With ωB97M-V/SMD//B3LYP-D4, we obtain for the first intermediate in the aqueous cleavage of the Ge-Ge bond of Ge(GeH3)2(OH)-GeH3 (a cluster model of germanium) by water (helped by NH3) (3 further explicit waters, etchant at 1 mol/L, associative path; at this point: adduct) a Ge-Ge Wiberg bond order (bond to the leaving group) of 0.95, an intrinsic atomic orbital charge on the central Ge of 0.45 e and an intrinsic atomic orbital charge on the leaving Ge of 0.25 e.